Simulation summary

r²SCAN+rVV10 gives Li5Yb2Bi2As (I4mm) a bulk modulus of 39 GPa.
DFT (r2SCAN) gives cubic Laves phase CaPd2 a bulk modulus of 105 GPa.
DFT (r2SCAN) gives rhombohedral LiMg2Be2B (R-3m, No. 166) a bulk modulus of 47 GPa.
DFT (r2SCAN) gives hexagonal Gd6FeBi2 (P-62m, No. 189) a bulk modulus of 56 GPa.
r²SCAN+rVV10 gives Tl2BaGeTe4 (I-42m) a bulk modulus of 25 GPa.
DFT (r2SCAN) gives triclinic CdCrO3(SO4) (P-1, No. 2) a bulk modulus of 10 GPa.
r²SCAN+rVV10 gives orthorhombic Cd3SnAs2Te2 (Pmc21, No. 26) a bulk modulus of 34 GPa.
DFT-PBE gives hexagonal WPt3 (P63/mmc, No. 194) a bulk modulus of 276 GPa.